According to HSEsol, a (100) slab of tetragonal Pt₄Ni₅ (No. 139) (15.6 Å thin film) (remark: doubtful: the cells may be in different spin or electronic states, so their differences needn't come from the stated change) has a work function of 4.68 eV.
According to DFT-r2SCAN, orthorhombic YSc₃Pd₈Cu₄ (No. 71) has a density of 8.811 g/cm³, a mean distance to the nearest neighbour of 2.731 Å, a lattice constant a of 5.802 Å, a lattice constant b of 7.433 Å, a lattice constant c of 11.62 Å and a mean distance from Sc to its 12 nearest neighbours of 2.800 Å.
At the r²SCAN+rVV10 level, a (110) slab of tetragonal Ti₂CoPd (No. 123) (9.9 Å thin film) (remark: doubtful) shows a calculated band gap of 0.00 eV.
At the r²SCAN+rVV10 level, the (010) surface of MgLa2Co2 (Immm) (8.6 Å film) shows a density of states within about 0.2 eV of the Fermi level of 1.107 states/eV per atom.